Calculations on the etch step (*O)3SiCl + Cl2(g) → (*O)2SiCl2 + *OCl (Cl2 breaking the Si-O back bond) on chlorine-covered α-cristobalite SiO2(101) at 4.9 Cl atoms/nm² (lateral cell size: 1.63 nm²) with RPBE//r²SCAN+rVV10 (remark: not checked against measurements) yield an adsorption energy before reaction (negative if bound) of 0.24 eV, a reaction energy (from the separated reactants to the product) of 3.12 eV and a reaction energy (from the separated reactants to the product, at the best site found) of 3.21 eV. Calculations on a fluorine-for-oxygen substitution complexed with a magnesium-for-zirconium substitution (F_O–Mg_Zr) in monoclinic zirconium oxide (ground-state configuration in each charge state) with HSE06 (remark: not checked against measurements) yield a relaxation volume (charge -1, Fermi level at the valence band top) of -0.2 Å³, a relaxation volume (charge -1, Fermi level at the conduction band bottom) of 0.4 Å³, a slope of the formation energy with tensile biaxial strain in the (001) plane (charge -1, Fermi level at the valence band top) of -6 meV/% and a slope of the formation energy with tensile strain under uniaxial stress along [100] (charge -1, Fermi level at the valence band top) of -41 meV/%. Calculations on CH3N(ads) → CH3(ads) + N(ads) on Al-terminated NiAl(100) with RPBE//rev-vdW-DF2 (remark: not checked against measurements) yield a reaction energy (each species adsorbed separately) of -0.83 eV. Calculations on an O atom (neighbours Zn at 1.93 Å (which has 3 O), In at 2.11 Å (5 O), In at 2.14 Å (5 O); 3.42 Å from the defect) at an O vacancy (charge +2; the missing O was bonded to 2 Ga and 1 Zn; nearest metals Ga at 2.2 Å, Zn at 2.3 Å, Ga at 2.6 Å, Zn at 3.0 Å and Ga at 3.3 Å) in low-density a-InGaZnO4 (ρ = 5.24 g/cm³) (1 eV line broadening, absolute energy scale set by the measured peak of ZnO) with r²SCAN with a full core hole (remark: not checked against measurements; a learned potential made the glass; the structure isn't a minimum in HSE06; includes a lasting rearrangement of the glass) yield a peak cross-section of the O K-edge absorption (1st of 4 peaks) of 0.88 Mb, a peak cross-section of the O K-edge absorption (2nd of 4 peaks) of 0.58 Mb, a peak cross-section of the O K-edge absorption (3rd of 4 peaks) of 0.72 Mb and a peak cross-section of the O K-edge absorption (4th of 4 peaks) of 0.60 Mb. Calculations on the reaction Br* + H* → HBr(g) (recombinative desorption) at an adatom and the nearest rest atom (Ge-Br and Ge-H) on otherwise clean 2×2 adatom reconstruction of Ge(111) (1.66 nm² simulation cell) with r²SCAN+rVV10 (remark: this method missed its lab check on barriers; no saddle was found) yield an activation barrier of 1.64 eV. With r2SCAN, we obtain for a Zn atom (bonded to 4 O; 3.96 Å from the defect) at an O vacancy (charge +2; the missing O was bonded to 3 In; nearest metals In at 2.0 Å, In at 2.5 Å, In at 3.4 Å, In at 3.5 Å and In at 3.7 Å) in non-crystalline In-Zn oxide of metal composition In:Zn = 2:1 (remark: not checked against measurements; a learned potential made the glass; without the cell's charged background, about 0.2 eV higher per unit of positive charge; with the core hole its sign may differ) an initial-state Zn 1s binding-energy shift (relative to its element's mean in the defect-free film) of 0.20 eV and an initial-state Zn 1s binding-energy shift (relative to the same atom without the defect) of 0.21 eV. Calculations on a Ga atom (bonded to 4 O; 3.30 Å from the defect) at interstitial H (charge -1; as H on metal; nearest metals Ga at 1.7 Å, Ga at 1.8 Å, Ga at 2.6 Å, Zn at 2.7 Å and In at 3.1 Å) in a-InGaZnO (In:Ga:Zn = 1:4:1) with HSE06 on r²SCAN geometries (remark: such values missed their lab check; a learned potential made the glass; usually not the lowest form at this charge) yield a quadrupole coupling C_Q of ⁷¹Ga of -25.2 MHz. Calculations on the aqueous reaction of H3PO4 with WO2(OH)-NHWO2OH (a model cluster for the oxidised surface of tungsten nitride) that breaks the W–N bond (3 additional explicit water molecules, 1 M etchant, pathway in which the metal first binds the incoming group) with ωB97M-V/SMD//B3LYP-D4 (remark: this method missed its lab check; includes the metal's uptake of water; the metal may hold too few waters; forms with a further bridge, which can be much lower, were left out) yield a Gibbs energy of the reactant complex relative to the separated reactants (25 °C) of -39.6 kJ/mol, a Gibbs energy of the first transition state relative to the separated reactants (W-O forms and H transfer, 25 °C) of -19.6 kJ/mol, a Gibbs energy of the first intermediate relative to the separated reactants (with the bond whole and a new group other than water on the metal, 25 °C) of -67.0 kJ/mol, a Gibbs energy of the second transition state relative to the separated reactants (W-O forms, 25 °C) of -43.8 kJ/mol, a Gibbs energy of the second intermediate relative to the separated reactants (with the bond whole and a new group other than water on the metal, 25 °C) of -58.9 kJ/mol and a Gibbs energy of the product complex relative to the separated reactants (25 °C) of -113.9 kJ/mol. Calculations on a tantalum-for-hafnium substitution complexed with interstitial hydrogen (Ta_Hf–H_i) in baddeleyite-type hafnium dioxide (overall spin moment 0 μB when the defect charge is +2, 1 μB when it is +1, metastable arrangement when it is +1) with r2SCAN (remark: one charge is never the lowest (negative U); the pair isn't bound at some charges; from an extrapolated curve; such barriers missed their lab check, and real ones can be far lower) yield a classical capture barrier from the configuration-coordinate curves (electron capture at charge +2) of 0.01 eV and a Marcus capture barrier (electron capture at charge +2) of 0.00 eV. With r²SCAN molecular dynamics, we obtain for the recoil ejection of Mo from the surface of F/Mo(100) at a coverage of 2.5 atoms/nm² (kick along the outward normal to Mo, 9 Mo-Mo and 1 Mo-F bonds to the surface, 1.70 Å below the highest atom, 0.79 nm² cell at 0 K) (remark: not checked against measurements) an outward kinetic energy left to the Mo once it has escaped (estimated after a recoil of 7.291 eV) of 0.15 eV, an outward kinetic energy left to the Mo once it has escaped (estimated after a recoil of 7.909 eV) of 0.70 eV and an outward kinetic energy left to the Mo once it has escaped (estimated after a recoil of 10.32 eV) of 2.83 eV. Calculations on an isolated Mn adatom at the A step of stepped Os(0001) (square microfacet) with transition-state theory on RPBE with r²SCAN+rVV10's prefactor (remark: the same calculation in r2SCAN+rVV10 missed its lab check on barriers) yield a rate per path of hopping on the terrace (25 °C) of 2e+09 s⁻¹, a rate per path of hopping on the terrace (100 °C) of 8.4e+09 s⁻¹, a rate per path of hopping on the terrace (250 °C) of 4.2e+10 s⁻¹ and a rate per path of hopping on the terrace (400 °C) of 1e+11 s⁻¹. Calculations on the elementary step cyclo[C(CH3)(SiI2)CHCHCHCH]* → cyclo[C(CH3)(SiI)CHCHCHCH]* + I* on ScSi(010) (Sc/Si termination, lattice parameters c < a < b) with harmonic transition-state theory on rev-vdW-DF2 (remark: this method missed its lab check on barriers; a pose with a barely broken bond is lower; further bonds break past the saddle) yield a log10 of the forward rate constant in s⁻¹ (200 °C) of 10.7, a log10 of the forward rate constant in s⁻¹ (300 °C) of 11.0 and a log10 of the forward rate constant in s⁻¹ (400 °C) of 11.2.